At the DFT-r2SCAN level, BaIn$_2$ (space group P6/mmm) shows a bulk modulus B of 32 GPa.
According to DFT (LDA), Ba$_3$S$_2$Se (space group P-3m1) has a formation energy per atom of -2.2 eV/atom.
According to MACE-MPA-0 (machine-learned potential), In$_2$LuAlS$_6$ (space group R3) has a formation energy per atom of -1.0 eV/atom.
According to DFT-r2SCAN, Pt$_4$Pd$_6$LiZn (space group I4/mmm) has an average volume per atom of 14 A^3/atom.
At the DFT-r2SCAN level, CoPt (space group R-3m) (constrained to the RhPt lattice) (remark: without LO-TO splitting) shows an ω$_{max}$(Γ) of 239 cm⁻¹.
At the DFT-HSE06 level, Ti6Nb2VZn3 (space group Cmmm) (-1.2% biaxial strain in the (001) plane) shows a computed bandgap energy of 0.0 eV.
According to WC, Ga4BiSb3 (space group P-43m) (remark: doubtful: it includes the strain energy of another functional's geometry) has an enthalpy of mixing ΔH$_{mix}$ from the F-43m end members GaSb and GaBi of 5.525 meV per atom.
At the AM05 level, LiRbNa2S2 (space group P4mm) shows an electron band mass of 0.32 m₀.
At the r²SCAN+SOC level, Hf2AlC (space group C2/m) shows an average volume per atom of 16 A^3/atom.
At the DFT-HSE06 level, Li2PbF6 (space group P-31m) shows a formation energy per atom of -2.5 eV/atom.
According to r²SCAN+rVV10, trigonal Hf2SSeTe2 (space group P3m1) has a c$_{44}$ of 10.75 GPa and a Poisson's ratio (Hill) of 0.219.
According to DFT (LDA), BaPtF (space group R-3m) (remark: doubtful: it includes the strain energy of another functional's geometry) has a formation energy per atom of -2.3 eV/atom.
At the DFT (LDA) level, MnNiPdSe$_6$ (space group P312) (remark: not the ground state) shows a magnetic moment of 0.3 Bohr magnetons per atom.
According to DD-r²SCANH, Sr2AlTaO6 (space group Fm-3m) (on the lattice of Ba2AlTaO6) has a computed bandgap energy of 6.1 eV.
According to DFT-PBEsol, AuAl (space group P4/nmm) has an average volume per atom of 16 A^3/atom.
At the PET-OMat-S (machine-learned potential) level, Hf$_2$V$_2$CN$_2$ (space group Imm2) shows a bulk modulus B of 215 GPa.
At the PET-MAD-S 1.6 (machine-learned potential) level, Hf$_2$Zr$_2$GeSi (space group C2) shows a bulk modulus B of 115 GPa.
According to DFT-PBEsol, TiSi$_4$C$_5$ (space group P3m1) (remark: without LO-TO splitting) has an ω$_{max}$(Γ) of 879 cm⁻¹.
At the DFT-r2SCAN level, Zn$_2$Cd$_2$SSe$_2$Te (space group P1) shows an average volume per atom of 26 A^3/atom.
At the DFT-r2SCAN level, HgGaBr$_4$ (space group P-1) (under an applied pressure of 1.5 GPa) shows a computed minimum direct band gap of 2.820 eV.
At the PET-OMat-S (machine-learned potential) level, MgHg2BeTe4 (space group P-4m2) shows a formation energy per atom of -0.3 eV/atom.
At the TASK level, LuGeNO$_2$ (space group Imma) shows an electron band mass of 0.74 m₀.
According to DFT-PBEsol, NiRuAl2 (space group I-4m2) has a formation energy per atom of -0.5 eV/atom.
According to DFT-PBEsol, Cu$_2$SnTe$_3$ (space group Imm2) (under an applied pressure of 4.5 GPa) has a minimum optical phonon frequency ω$_{min}$ at the Γ point (imaginary modes negative) of 36.74 cm⁻¹.